Calculated properties

Q: What does DFT (r2SCAN) give for Ir3 Ru3 V2 (R-3m, rhombohedral) (superlattice period 1 + 1)?
A: The density is 14.96 g/cm³, the mean distance to the nearest neighbour is 2.679 Å, the lattice constant a is 5.357 Å, the lattice constant c is 13.16 Å, the mean distance from Ir to its 12 nearest neighbours is 2.681 Å and the mean distance from Ru to its 12 nearest neighbours is 2.681 Å.

Q: What does DFT (r2SCAN) give for Ir1 Rh1 Si2 (P2₁/m, monoclinic) (superlattice period 1 + 1)?
A: The density is 10.48 g/cm³, the mean distance to the nearest neighbour is 2.409 Å, the lattice constant a is 5.558 Å, the lattice constant b is 3.157 Å, the lattice constant c is 6.341 Å and the β of the conventional cell is 90.19 °.

Task: estimate the DFT (PBEsol) result for Cr1 Pt1 (P4/mmm, tetragonal).
Answer: density 15.55 g/cm³, mean distance to the nearest neighbour 2.633 Å, lattice constant a 2.633 Å, lattice constant c 3.807 Å and mean distance from Cr to its 12 nearest neighbours 2.652 Å

Task: estimate the DFT (r2SCAN) result for Cr1 Ti10 V1 (P-62m, hexagonal) (superlattice period 2 + 2).
Answer: density 4.753 g/cm³, mean distance to the nearest neighbour 2.833 Å, lattice constant a 5.046 Å, lattice constant c 18.43 Å, mean distance from V to its 12 nearest neighbours 2.867 Å and mean distance from Cr to its 12 nearest neighbours 2.879 Å

Q: What does DFT (r2SCAN) give for Ga1 Li2 Rh1 (P2₁/m, monoclinic)?
A: The density is 5.670 g/cm³, the mean distance to the nearest neighbour is 2.470 Å, the lattice constant a is 5.056 Å, the lattice constant b is 4.327 Å, the lattice constant c is 5.344 Å and the β of the conventional cell is 110.9 °.

In the lab, NbSe2 (4H) shows a density of 6.46 g/cm³.
Task: estimate the r2SCAN+D3(BJ) result for niobium(IV) selenide (NbSe₂) (R-3m, rhombohedral).
Answer: density 6.269 g/cm³, mean distance to the nearest neighbour 2.598 Å, lattice constant a 3.480 Å, lattice constant c 38.01 Å and mean distance from Nb to its 6 nearest neighbours 2.599 Å

Q: What does DFT (PBEsol) give for GdInO3 (P-3m1) (2 + 2 superlattice)?
A: The density is 8.155 g/cm³, the mean distance to the nearest neighbour is 2.239 Å, the lattice constant a is 3.605 Å, the lattice constant c is 11.58 Å, the mean distance from Gd to its 7 nearest neighbours is 2.360 Å and the mean distance from In to its 7 nearest neighbours is 2.329 Å.

Q: What does DFT (r2SCAN) give for In3 Ni4 Sn3 (P2/m, monoclinic) (superlattice period 1 + 1)?
A: The density is 8.693 g/cm³, the mean distance to the nearest neighbour is 2.641 Å, the lattice constant a is 5.275 Å, the lattice constant b is 4.415 Å, the lattice constant c is 7.671 Å and the β of the conventional cell is 90.07 °.

Task: estimate the DFT (r2SCAN) result for Hf4CuZnGa2 (R-3m).
Answer: density 11.63 g/cm³, mean distance to the nearest neighbour 2.814 Å, lattice constant a 4.628 Å, lattice constant c 22.68 Å and mean distance from Hf to its 8 nearest neighbours 2.835 Å

Task: estimate the DFT (PBEsol) result for TiMn2B (Cmcm).
Answer: density 6.803 g/cm³, mean distance to the nearest neighbour 2.147 Å, lattice constant a 2.898 Å, lattice constant b 8.650 Å, lattice constant c 6.565 Å and mean distance from Ti to its 15 nearest neighbours 2.644 Å

Task: estimate the DFT (r2SCAN) result for Ce2 Ir1 Pt1 Si2 (Imm2, orthorhombic) (superlattice period 1 + 1).
Answer: density 9.771 g/cm³, mean distance to the nearest neighbour 2.635 Å, lattice constant a 4.091 Å, lattice constant b 4.125 Å, lattice constant c 14.58 Å and mean distance from Pt to its 3 nearest neighbours 2.405 Å

Task: estimate the DFT (PBEsol) result for Fe7 Hf1 Zr1 (C2/m, monoclinic) (superlattice period 2 + 2).
Answer: density 9.333 g/cm³, mean distance to the nearest neighbour 2.492 Å, lattice constant a 4.756 Å, lattice constant b 8.250 Å, lattice constant c 12.08 Å and β of the conventional cell 97.40 °